r2SCAN meta-GGA gives PdAu<sub>5</sub>Zn<sub>4</sub> (#123) a heat of formation of -0.2 eV per atom.
r2SCAN meta-GGA predicts that LiPuN<sub>2</sub> (#141) has an average partial charge on lithium by Bader partitioning of 0.88 e, an average partial charge on plutonium by Bader partitioning of 2.15 e and an average partial charge on nitrogen by Bader partitioning of -1.51 e.
r2SCAN+rVV10 predicts that CaY3Te4 (Cmmm) has a N(E<sub>F</sub>) including spin-orbit coupling of 0.51 per eV per atom.
r2SCAN meta-GGA predicts that Ca<sub>2</sub>NiIn<sub>8</sub> (#123) has an unsigned quadrupole coupling constant (QCC) of Ni of 4.27 MHz and a highest-frequency Ni NQR line of 2.13 MHz.
r2SCAN meta-GGA gives Sc<sub>2</sub>MgZr<sub>4</sub> (#65) a width of the hyperbolic frequency range of 0.00 eV and an interband ε<sub>2</sub> averaged over 800–2500 nm of 44.
r2SCAN meta-GGA predicts that Nd<sub>2</sub>Zn<sub>17</sub> (#166) has a R(450 nm) of 67 %, a R(550 nm) of 59 %, a R(633 nm) of 59 % and a R(650 nm) of 59 %.
HSE06 hybrid DFT predicts that Ba<sub>2</sub>TeSe<sub>3</sub> (#71) has a calculated electronic band gap of 0.0 eV.
r2SCAN+rVV10 predicts that La<sub>3</sub>Sb<sub>2</sub>Se (#164) has an average partial charge on lanthanum by Bader partitioning of 1.58 e, an average partial charge on antimony by Bader partitioning of -1.64 e and an average partial charge on selenium by Bader partitioning of -1.46 e.
r2SCAN meta-GGA predicts that In2Zn2CsF7 (R32) has a 5p orbital population per Cs atom (occupied states) of 6.0, a DOS-weighted average of E − E<sub>VBM</sub> over occupied Cs 5p states of -8.24 eV, a 3d orbital population per Zn atom (occupied states) of 9.9, a DOS-weighted average of E − E<sub>VBM</sub> over occupied Zn 3d states of -6.09 eV, a 5s orbital population per In atom (occupied states) of 1.6 and a DOS-weighted average of E − E<sub>VBM</sub> over occupied In 5s states of -2.51 eV.
r2SCAN meta-GGA gives Zr2NiAl (P-1) a principal component of the electric field gradient at the nickel site of 4.08 ×10²¹ V/m², a Ni-site field-gradient asymmetry parameter of 0.82, an unsigned quadrupole coupling constant (QCC) of Ni of 16.0 MHz, a highest-frequency Ni NQR line of 8.85 MHz, a principal component of the electric field gradient at the aluminum site of -1.58 ×10²¹ V/m² and an Al-site field-gradient asymmetry parameter of 0.04.
r2SCAN meta-GGA gives BaCu<sub>3</sub>Si<sub>2</sub> (#12) a real part of the dielectric constant at a wavelength of 633 nm of -2.2 and an ε<sub>2</sub> at 633 nm of 14.
r2SCAN meta-GGA gives NbNi3Al2 (P4/mmm) a R(450 nm) of 46 %, a R(550 nm) of 43 %, a R(633 nm) of 41 % and a R(650 nm) of 44 %.
r2SCAN+rVV10 predicts that AmCdBi<sub>2</sub> (#139) has a size of the spin moment per americium atom with spin-orbit interaction included of 6.46 Bohr magnetons.
r2SCAN meta-GGA gives Rb3OsO4(OH)2 (P21/m) a magnetic moment of 0.1 μB/atom.
HSE06 hybrid DFT predicts that Ba<sub>2</sub>AuSb (#225) has a calculated smallest direct gap of 1.34 eV, a calculated band gap in the presence of spin-orbit coupling of 0.90 eV and a calculated direct gap E<sub>g</sub>,dir with spin-orbit coupling included of 1.10 eV.
r2SCAN meta-GGA gives ScB<sub>2</sub>C<sub>2</sub> (#55) an interband ε<sub>2</sub> at 3 eV of 5.4 and an interband ε<sub>2</sub> at 5 eV of 5.9.
r2SCAN meta-GGA predicts that AgAuGa (#187) has a resistivity × MFP, worst axis of 13.0 ×10⁻¹⁶ Ω m².
r2SCAN+U predicts that Cr<sub>3</sub>TeO<sub>8</sub> (#186) has a heat of formation of -1.8 eV per atom.
r2SCAN+U+rVV10 gives MnTeF<sub>2</sub> (#166) a principal component of the electric field gradient at the manganese site of 3.97 ×10²¹ V/m², a Mn-site field-gradient asymmetry parameter of 0.00, an unsigned quadrupole coupling constant (QCC) of Mn of 31.7 MHz, a highest-frequency Mn NQR line of 9.50 MHz, a principal component of the electric field gradient at the tellurium site of -77.3 ×10²¹ V/m² and a Te-site field-gradient asymmetry parameter of 0.00.
r2SCAN+rVV10 predicts that UBa2Li2Se5 (C2/m) has an electron effective mass m* of 8.00 m0.
r2SCAN+rVV10 gives KGeBrF<sub>2</sub> (#11) a heat of formation of -2.1 eV per atom.
r2SCAN meta-GGA gives BaAuSeF (#67) an electron DOS effective mass of 0.94 m0, an effective conduction band density of states (300 K) of 2.3e+19 cm⁻³, an energy distance from the lowest conduction band to the next of 0.51 eV, a hole mass of 0.46 m0, a density of states effective mass of holes of 1.0 m0 and a 300 K effective density of valence-band states N<sub>V</sub> of 2.6e+19 cm⁻³.
r2SCAN meta-GGA gives SrCeTcN<sub>4</sub> (#11) a hull distance of 37 meV/atom, a cohesive energy of 5.41 eV per atom and a calculated density of 5.35 g/cc.
HSE06 hybrid DFT gives Ni<sub>2</sub>PdF<sub>8</sub> (#12) a max abs(m) in Ni atomic spheres of 1.74 Bohr magnetons.